DFT results

- LaMgBeH7 (space group P1): r2SCANh net magnetic moment μ 0.00 μB per atom
- Y3Te4 (space group R-3m): GGA-PBE net magnetic moment μ 0.00 μB per atom
- Cs2FeCl6 (space group I4/mmm): r2SCAN+rVV10 net magnetic moment μ 0.44 μB per atom
- Li3Ta4S8 (space group P-3m1): r²SCAN net magnetic moment μ 0.00 μB per atom
- Ba2BiO4 (space group Cmce): r²SCAN net magnetic moment μ 0.00 μB per atom
- Y2Ga3 (space group Fdd2): GGA-PBE net magnetic moment μ 0.00 μB per atom
- KAlH4 (space group I41/a): GGA-PBE net magnetic moment μ 0.00 μB per atom
- MnCo2Ge2 (space group I4/mmm): GGA-PBE net magnetic moment μ 0.79 μB per atom
- CaBi2Te4 (space group R-3m): r2SCAN+rVV10 net magnetic moment μ 0.00 μB per atom
- LaCuSiS4 (space group Ama2): r²SCAN net magnetic moment μ 0.00 μB per atom
- Ac2Pt2Bi (space group P4/mbm): GGA-PBE net magnetic moment μ 0.00 μB per atom
- Li2CoFe3O6 (space group C2): r2SCAN+U net magnetic moment μ 0.00 μB per atom
- CaCuOF (space group P4/nmm): r²SCAN net magnetic moment μ 0.00 μB per atom
- HgB2O3F2 (space group C2): r2SCAN+rVV10 net magnetic moment μ 0.00 μB per atom
- FeCo3P4 (space group Pmc21): r²SCAN net magnetic moment μ 0.04 μB per atom
- Na2ZrTe3 (space group C2/m): GGA-PBE net magnetic moment μ 0.00 μB per atom
- PtVCl6 (space group R-3): r2SCAN+U net magnetic moment μ 0.00 μB per atom
- Tl2LuInTe4 (space group I-42m): HSE net magnetic moment μ 0.00 μB per atom
- PbF3 (space group P42/mcm): r2SCAN+rVV10 net magnetic moment μ 0.00 μB per atom
- Na2AuAs (space group Cmcm): HSE net magnetic moment μ 0.00 μB per atom
- AgAlO2 (space group I-42d): GGA-PBE net magnetic moment μ 0.00 μB per atom
- CoPd2Se2 (space group Ibam): r²SCAN net magnetic moment μ 0.00 μB per atom
- LuBiO3 (space group Pna21): r²SCAN net magnetic moment μ 0.00 μB per atom
- Si2BON3 (space group R32): r²SCAN net magnetic moment μ 0.00 μB per atom
- Cs2TaCl6 (space group Fm-3m): GGA-PBE net magnetic moment μ 0.11 μB per atom
- Er2Ir5B4 (space group Fmmm): GGA-PBE (remark: 4f moments left out) net magnetic moment μ 0.00 μB per atom
- ThRhBi (space group F-43m): GGA-PBE net magnetic moment μ 0.00 μB per atom
- K6Po2Te (space group P-62m): r2SCAN+rVV10 net magnetic moment μ 0.00 μB per atom
- Rh3O5F (space group Pmn21): GGA-PBE net magnetic moment μ 0.00 μB per atom
- β-LiPb (space group Pm-3m): GGA-PBE net magnetic moment μ 0.00 μB per atom
- Cr2MoN4 (space group Fd-3m): r²SCAN net magnetic moment μ 0.00 μB per atom
- KPtTl2 (space group R-3m): r2SCAN+rVV10 net magnetic moment μ 0.00 μB per atom